Computed values

In4S6Se2Sn (R3m, no. 160), silver at an interstitial site by r2SCAN+rVV10 => lattice volume expansion due to a single silver interstitial 18.4 Å3, change in the cell's net magnetic moment due to a single silver interstitial 0.00 μ_B
Cd30S11Se21Sn (Cm, no. 8), silver at an interstitial site by r2SCAN+rVV10 => lattice volume expansion due to a single silver interstitial 31.1 Å3